First-principles data

[r2SCAN] beta-CuCNS (space group P6_3mc), Ga on the Cu site (GaCu), 1 of 8 replaced: ΔE_sub = 1.0 eV
[r2SCAN] CdPb6Te7 (space group I4/mmm), Ga on the Pb site (GaPb) (site 2 of 3), 1 of 12 replaced: ΔE_sub = 1.1 eV
[PET-OMat-S (machine-learned potential)] Bi2In2Ca (space group P6_3/mmc), Ta on the Ca site (TaCa), 1 of 6 replaced: ΔE_sub = 4.4 eV
[r2SCAN] L1₂-ordered AgPt3, Ta on the Pt site (TaPt), 1 of 24 replaced: ΔE_sub = -2.3 eV
[HSE06] Sc3NO3 (space group P21/m), Cl substituting for O (site 3 of 3), 1 in 12 (remark: doubtful: it includes the strain energy of another functional's geometry): ΔE_sub = 5.0 eV
[PET-OMat-S+D3(BJ) (machine-learned potential)] Ga3PAsSb (space group P2_1), Te on the Sb site (TeSb), 1 of 8 replaced: ΔE_sub = -0.2 eV
[PBEsol] InAu12Mg3 (space group P4/mmm), Li on the Au site (LiAu) (site 4 of 5), 1 of 24 replaced: ΔE_sub = -0.5 eV
[SevenNet-l3i5 (machine-learned potential)] ScInAlN3 (space group P3m1), Hg substituting for In (site 1 of 2), 1 in 6: ΔE_sub = 2.9 eV
[PBEsol] Cr (space group Pm-3n), Pd substituting for Cr (12-fold site), 1 in 32: ΔE_sub = 0.4 eV
[PBEsol] BeB2C2 (space group Pmmn), Hg on the B site (HgB) (site 3 of 3), 1 of 16 replaced: ΔE_sub = 7.9 eV
[HSE06] CuAu-I-type MnPt, Ta on the Mn site (TaMn), 1 of 16 replaced (remark: doubtful: it includes the strain energy of another functional's geometry): ΔE_sub = 0.1 eV
[PBEsol] Ni3Sn-type InTi3, Mo on the Ti site (MoTi), 1 of 18 replaced: ΔE_sub = 0.2 eV
[PET-OMat-S (machine-learned potential)] PdMnNb2 (space group P4/mmm), Co on the Pd site (CoPd), 1 of 8 replaced: ΔE_sub = 1.0 eV
[WC] Zr4N3 (space group P-1), Ti substituting for Zr (5-fold site), 1 in 16 (remark: doubtful: it includes the strain energy of another functional's geometry): ΔE_sub = 0.3 eV
[SevenNet-l3i5+D3(BJ) (machine-learned potential)] HfSe (space group I4_1md), Pb on the Hf site (PbHf), 1 of 18 replaced: ΔE_sub = 3.6 eV
[PBEsol] A15 PtNb3, Zr on the Pt site (ZrPt), 1 of 8 replaced: ΔE_sub = 1.9 eV
[HSE06] Hf8CN4 (space group R-3m), O substituting for N (site 2 of 2), 1 in 8: ΔE_sub = -0.8 eV
[r2SCAN] Ni2PO5 (space group Fddd), C on the P site (CP), 1 of 4 replaced: ΔE_sub = 6.4 eV
[r2SCAN+rVV10] Pt4Cu2Al9 (space group P-1), Mn substituting for Cu, 1 in 4: ΔE_sub = 0.3 eV
[r2SCAN] HgCuAgSiS4 (space group I-4), Sb on the S site (SbS), 1 of 16 replaced: ΔE_sub = 1.9 eV
[r2SCAN] TiNiAg (space group I4mm), Zn substituting for Ni, 1 in 9: ΔE_sub = 0.4 eV
[PET-OMat-S (machine-learned potential)] HfSn2F8, Ga on the Sn site (GaSn) in a sheet, 1 of 8 replaced: ΔE_sub = 1.4 eV
[PET-OMat-S (machine-learned potential)] tetragonal strontium titanate, Ca on the Ti site (CaTi), 1 of 8 replaced: ΔE_sub = 6.0 eV
[PBEsol] H2CuSeO5 (space group P-1), F substituting for O (site 5 of 5), 1 in 20: ΔE_sub = -0.7 eV